Simulation summary

Zn3Au2Ca3 (Cmcm, orthorhombic)
functional: r²SCAN
electronic density of states at the Fermi level N(E_F): 0.56 per eV per atom